First-principles data

threefold-coordinated Si with a dangling bond and three Si neighbours near the interface of SiO2 with Si0.75Ge0.25(001) pseudomorphically strained to Si, 0.8 Å into the Si0.75Ge0.25 from interface 2, total charge 0, reaction: Si-F + H2O → Si-OH + HF | RPBE (remark: one path at one site in one model; may include a change elsewhere in the stack; not checked against measurements) | ΔE‡ (forward) 0.66 eV | activation energy of the reverse reaction 0.31 eV | reaction energy (negative = exothermic) 0.35 eV